- gaseous SiI3N(C(CH3)(NCH(CH3)2))(CH(CH3)2), N₂ bath gas at 100 Pa, reactant at 10 Pa: unimolecular rate theory on ωB97M(2)//PBE0-D3(BJ) (remark: the same calculation in ωB97M-V missed its lab check on main-group rates; faster routes may be missing) upper bound on the total one-step unimolecular decomposition rate constant, as log10(k/s⁻¹), at 100 °C -17.2, upper bound on the total one-step unimolecular decomposition rate constant, as log10(k/s⁻¹), at 200 °C -10.6, upper bound on the total one-step unimolecular decomposition rate constant, as log10(k/s⁻¹), at 300 °C -6.0, upper bound on the total one-step unimolecular decomposition rate constant, as log10(k/s⁻¹), at 400 °C -2.7, temperature at which the maximum estimate of the total one-step unimolecular dissociation rate reaches 0.01 s⁻¹ 425 °C
- gaseous WH2Cp2, N₂ bath gas at 100 Pa, reactant at 10 Pa: unimolecular rate theory on r²SCAN-D4//PBE0-D3(BJ) (remark: the same calculation in ωB97M-V missed its lab check on main-group rates; the fastest channel needs a change of spin, so may be far slower) upper bound on the total one-step unimolecular decomposition rate constant, as log10(k/s⁻¹), at 100 °C -5.8, upper bound on the total one-step unimolecular decomposition rate constant, as log10(k/s⁻¹), at 200 °C -0.6, upper bound on the total one-step unimolecular decomposition rate constant, as log10(k/s⁻¹), at 300 °C 2.7, upper bound on the total one-step unimolecular decomposition rate constant, as log10(k/s⁻¹), at 400 °C 4.9, temperature at which the maximum estimate of the total one-step unimolecular dissociation rate reaches 0.01 s⁻¹ 170 °C
- gaseous PhEt, 10 Pa in 100 Pa of N2, PhEt: ethylbenzene: unimolecular rate theory on ωB97M-V//PBE0-D3(BJ) (remark: this method missed its lab check on main-group rates; faster routes may be missing) upper bound on the total one-step unimolecular decomposition rate constant, as log10(k/s⁻¹), at 100 °C -27.5, upper bound on the total one-step unimolecular decomposition rate constant, as log10(k/s⁻¹), at 200 °C -17.7, upper bound on the total one-step unimolecular decomposition rate constant, as log10(k/s⁻¹), at 300 °C -11.3, upper bound on the total one-step unimolecular decomposition rate constant, as log10(k/s⁻¹), at 400 °C -6.9, temperature at which the maximum estimate of the total one-step unimolecular dissociation rate reaches 0.01 s⁻¹ 555 °C
- gaseous Al(hfac)I2, 10 Pa in 100 Pa of N2, hfac: hexafluoroacetylacetonate: unimolecular rate theory on ωB97M(2)//PBE0-D3(BJ) (remark: the same calculation in ωB97M-V missed its lab check on main-group rates) upper bound on the total one-step unimolecular decomposition rate constant, as log10(k/s⁻¹), at 100 °C -23.2, upper bound on the total one-step unimolecular decomposition rate constant, as log10(k/s⁻¹), at 200 °C -14.8, upper bound on the total one-step unimolecular decomposition rate constant, as log10(k/s⁻¹), at 300 °C -9.3, upper bound on the total one-step unimolecular decomposition rate constant, as log10(k/s⁻¹), at 400 °C -5.4, temperature at which the maximum estimate of the total one-step unimolecular dissociation rate reaches 0.01 s⁻¹ 520 °C
- gaseous TiCl3, N₂ bath gas at 100 Pa, reactant at 10 Pa: unimolecular rate theory on ωB97M(2)//PBE0-D3(BJ) (remark: the same calculation in ωB97M-V missed its lab check on main-group rates) upper bound on the total one-step unimolecular decomposition rate constant, as log10(k/s⁻¹), at 100 °C -45.8, upper bound on the total one-step unimolecular decomposition rate constant, as log10(k/s⁻¹), at 200 °C -33.4, upper bound on the total one-step unimolecular decomposition rate constant, as log10(k/s⁻¹), at 300 °C -25.4, upper bound on the total one-step unimolecular decomposition rate constant, as log10(k/s⁻¹), at 400 °C -19.9
- gaseous MoOBr4, 10 Pa in 100 Pa of N2: unimolecular rate theory on ωB97M(2)//PBE0-D3(BJ) (remark: the same calculation in ωB97M-V missed its lab check on main-group rates) upper bound on the total one-step unimolecular decomposition rate constant, as log10(k/s⁻¹), at 100 °C -3.1, upper bound on the total one-step unimolecular decomposition rate constant, as log10(k/s⁻¹), at 200 °C 0.2, upper bound on the total one-step unimolecular decomposition rate constant, as log10(k/s⁻¹), at 300 °C 2.1, upper bound on the total one-step unimolecular decomposition rate constant, as log10(k/s⁻¹), at 400 °C 3.4, temperature at which the maximum estimate of the total one-step unimolecular dissociation rate reaches 0.01 s⁻¹ 130 °C
- gaseous Al(CH3)2Cl, N₂ bath gas at 100 Pa, reactant at 10 Pa: unimolecular rate theory on PBE0-D3(BJ) (remark: the same calculation in ωB97M-V missed its lab check on main-group rates; faster routes may be missing) upper bound on the total one-step unimolecular decomposition rate constant, as log10(k/s⁻¹), at 100 °C -31.2, upper bound on the total one-step unimolecular decomposition rate constant, as log10(k/s⁻¹), at 200 °C -19.4, upper bound on the total one-step unimolecular decomposition rate constant, as log10(k/s⁻¹), at 300 °C -12.7, upper bound on the total one-step unimolecular decomposition rate constant, as log10(k/s⁻¹), at 400 °C -8.1, temperature at which the maximum estimate of the total one-step unimolecular dissociation rate reaches 0.01 s⁻¹ 615 °C
- gaseous SiF3N(CH3)2, N₂ bath gas at 100 Pa, reactant at 10 Pa: unimolecular rate theory on ωB97M(2)//PBE0-D3(BJ) (remark: the same calculation in ωB97M-V missed its lab check on main-group rates) upper bound on the total one-step unimolecular decomposition rate constant, as log10(k/s⁻¹), at 100 °C -33.3, upper bound on the total one-step unimolecular decomposition rate constant, as log10(k/s⁻¹), at 200 °C -22.3, upper bound on the total one-step unimolecular decomposition rate constant, as log10(k/s⁻¹), at 300 °C -15.0, upper bound on the total one-step unimolecular decomposition rate constant, as log10(k/s⁻¹), at 400 °C -9.9, temperature at which the maximum estimate of the total one-step unimolecular dissociation rate reaches 0.01 s⁻¹ 650 °C